Within r2SCAN on HSE06 geometries, a pair made of a Fe substitutional on Ga and a N vacancy defect in gallium nitride (charge +3, spin 5/2, about C3v symmetry, nucleus: Ga with 4 N at 1.94 to 1.96 Å, 4.11 Å from the atom with the most spin, mean of 3 alike) is found to have an e²qQ/h for ⁶⁹Ga of 3.13 MHz and a Voronoi atomic spin population ρ of 0.000 electrons.
Within HSE, Mg on Zn's site next to a vacancy of Zn in InGaZnO4 (P2/m) (Ga and Zn ordered in rows, charge -1, spin 1/2, about C1 symmetry, nucleus: Ga with 4 O at 1.82 to 1.89 Å, 2.39 Å from the atom with the most spin) (remark: this charge is never the stable one) is found to have an e²qQ/h for ⁶⁹Ga of -20.0 MHz, an asymmetry parameter η of 0.65, a Voronoi atomic spin population ρ of -0.005 electrons, a site-projected net spin of s character (PAW sphere) of -0.003 electrons, a p-orbital spin population in the atom's PAW sphere of -0.005 electrons and a d-projected spin magnetization within the atom's PAW sphere of 0.002 electrons.
A N substitutional on O in monoclinic gallium oxide (charge +2, spin 1/2, on the O site with 3 Ga at a mean 1.91 Å, about C1 symmetry, nucleus: Ga with 5 O at 1.92 to 2.09 Å and 1 N at 2.10 Å, 2.1 Å from the atom with the most spin) was studied in DD-PBE0 on HSE06 geometries, where its e²qQ/h for ⁶⁹Ga equals -6.96 MHz and its Voronoi atomic spin population ρ equals -0.001 electrons.